crystal  case  functional  remark  result
clean (111) surface of iridium  O atom (bonded to 3 Ir of the surface; accepting an H bond from O) of reacted H2O2 (split into H2O (on Ir) and O (on Ir)), coverage 0.98 per nm²  PBEsol ΔSCF on r²SCAN+rVV10 geometries  not checked against measurements; other products may be lower  O 1s core-level shift (CLS) referenced to gas-phase H₂O₂ (O bonded to H and O) after addition of the adsorbate-free substrate's work function -4.64 eV
cyclo[CH(O)CH₂CH₂CHCHCH]* + O* → cyclo[CCH(O)CH₂CH₂CHCH]* + OH* on Ru(10-11)  -  rev-vdW-DF2  not checked against measurements  reaction energy with each species adsorbed separately 0.31 eV
gaseous GeH2(NHMe2)  name: (dimethylamine)dihydridogermanium  ωB97M-V//ωB97X-D3(BJ)  not checked against measurements  vertical IP 7.71 eV; adiabatic ionization energy (AIE) 7.09 eV; electron affinity (adiabatic, anion in loosely held pieces) 0.17 eV; vertical detachment energy of the anion (weakly bound fragments) 1.30 eV
a-InGaO (In:Ga = 1:1)  O atom (bonded to 2 In and 1 Ga at 1.84 to 2.18 Å) (the lower in coupling of 2 such), defect-free, quenched sample 3  HSE06 on r²SCAN geometries  such values missed their lab check; a learned potential made the glass  oxygen-17 quadrupolar coupling C_Q 4.82 MHz
InGaZnO₄ quenched into the amorphous state at 3 K ps⁻¹  O atom (bonded to 1 Ga and 2 Zn; 3.08 Å from the defect) at an O vacancy holding one H (charge -1; as H on metal; the missing O was bonded to 3 In; nearest metals In at 1.9 Å, In at 1.9 Å, In at 2.0 Å, Zn at 2.9 Å and Ga at 3.5 Å)  r²SCAN  not checked against measurements; a learned potential made the glass; metals trap two of the electrons, and in HSE06 such forms are almost never as stable as charge +1; includes a lasting rearrangement of the glass; without the cell's charged background, about 0.2 eV higher per unit of positive charge; with the core hole its sign may differ  O 1s BE shift (initial state only) vs. mean O BE of the defect-free film -0.20 eV; ΔEB(O 1s, initial state) with respect to the same site in the defect-free cell 0.10 eV
molecular H₂ trapped interstitially in an amorphous In/Ga/Zn oxide, In:Ga:Zn = 3:1:2  mean over sites beside voids, Fermi level at the conduction band minimum, against H2 gas  HISS  a learned potential made the glass; not checked against measurements  defect formation energy (DFE) for q = 0, H₂ in molecular form 0.17 eV
4H-CSi  P–N complex (P(C)–N(C)), 4H polytype, charge +1, spin 1/2, on the hexagonal site of C and the hexagonal site of C, about C1 symmetry, nucleus: Si with 4 C at 1.87 to 1.89 Å, 2.76 Å from the atom with the most spin  HSE  sensitive to the k-mesh  integrated spin magnetization in the atom's Voronoi volume 0.047 electrons; s-orbital spin population in the atom's PAW sphere 0.003 electrons; PAW-sphere p spin population of the atom 0.002 electrons; Nd↑ − Nd↓ in the atom's PAW sphere 0.009 electrons
C2* on O-precovered Mo(110), 10.7 O nm⁻²  1.12 nm² cell  rev-vdW-DF2  the layer rearranges into a higher form than its reference, and a lower one may exist; the layer has a lower arrangement that the search missed  net charge of the adsorbed species by Bader analysis -1.24 e; change in surface work function after adsorption 0.06 eV; highest unscaled harmonic adsorbate frequency ω_max 1446 1/cm
monoclinic HfO₂(-111) hydroxylated to 2.3 bridged and 2.3 terminal OH groups/nm²  O atom (in C8H8O2Ru; bonded to C, and to Hf of the surface) of the adsorbed product of the step Ru(chd)(CO)3 → Ru(chd)(CO)2* + CO (chd = 1,3-cyclohexadiene), coverage 0.76 per nm²  HSE06 ΔSCF on r²SCAN+rVV10 geometries  not checked against measurements; the product may have lower forms  core-level O 1s binding-energy shift (relative to O bonded to C in gaseous Ru(chd)(CO)3) -1.21 eV
amorphous SiO2 of low density  one H2O molecule, at one cell's bottleneck, centred 3.04 Å from the nearest atom of the undisturbed glass, closest contact H to O 2.51 Å, at the transition state  r²SCAN+rVV10  the glass is a bond-switching model; one of the path's saddles is unconfirmed, so the barrier may be too low; a lower path may be missing  net AIM charge on the molecule -0.01 e; maximum bond length in the molecule 0.966 Å; Δr_max of the host atoms 0.13 Å; strain energy E_strain of the host glass 0.02 eV
gaseous CoF2(OH)  name: difluoro(hydroxo)cobalt  CCSD(T)//ωB97X-D3(BJ)  not checked against measurements  vertical IP 12.10 eV; EA_vert 2.89 eV; adiabatic EA 3.27 eV; vertical detachment energy (VDE) of the anion 3.96 eV
water-solvated anion C₂H₇O₇P₂⁻  singlet, closed by a hydrogen bond from an acidic OH to another of its oxygens, protonated at alcohol O and phosphoryl O ×3; ligand, in any protonation state: 1-hydroxyethane-1,1-diphosphonate  B3LYP-D4/C-PCM with 12 explicit outer waters  -  mean number of H-bonds donated by the solute to the outer waters 2.3; average number of solute–outer water hydrogen bonds with the solute as acceptor 8